Computed values

At the r2SCAN+rVV10 level, the reaction O-AlMeCl* + N2O → O-AlCl(OMe)* + N2 (oxidant's insertion; following O-H* + AlMe2Cl → O-AlMeCl* + CH4; the grafted Al is bonded to one O and one OH of the surface) on hydroxylated α-cristobalite SiO2(101) (single silanols, 4.9 OH/nm²) (1.63 nm² cell) shows a Hirshfeld charge of the reacting C atom (at the transition state) of -0.19 e, a Hirshfeld charge of the reacting N atom (at the transition state) of 0.15 e, a Hirshfeld charge of the reacting O atom (at the transition state) of -0.14 e, a highest occupied level of the slab (after the step, with any gaseous product gone, relative to vacuum) of -7.39 eV and a lowest unoccupied level of the slab (after the step, with any gaseous product gone, relative to vacuum) of -1.70 eV.
According to hybrid DFT (HSE06), a vanadium atom occupying a Hf lattice site in monoclinic hafnium(IV) oxide (charge -2, spin 3/2, about C1 symmetry, nucleus: O with 2 Hf at 1.99 to 2.01 Å and 1 V at 2.09 Å, 2.09 Å from the atom with the most spin) has an isotropic ¹⁷O hyperfine coupling a of 1.65 MHz, an axial ¹⁷O hyperfine coupling b (A∥ = a + 2b) of 0.53 MHz, a quadrupole coupling eQVzz/h of ¹⁷O of -0.65 MHz, a field-gradient asymmetry η of 0.33, a net spin on the atom (in its Voronoi cell) of 0.033 electrons and a net s spin on the atom (in its PAW sphere) of -0.001 electrons.